formula  case  theory  remark  BE(W 4f7/2) relative to the Fermi edge with single-line experimental calibration [eV]  XPS chemical shift of W 4f7/2 from the substrate component [eV]  initial-state contribution to the W 4f7/2 core-level shift relative to the substrate peak [eV]  ΔBE_final(W 4f7/2) vs. substrate peak [eV]
bare W(110)  surface W atom (bonded to 10 W, and to N of the adsorbate; 0.1 Å above the adsorbate-free surface's top heavy atom; one of 2 alike) beside intact adsorbed imidazole, coverage 0.88 per nm²  r²SCAN ΔSCF on r²SCAN+rVV10 geometries  its lab check passed, but had no case like this  31.31  -0.08  0.07  -0.15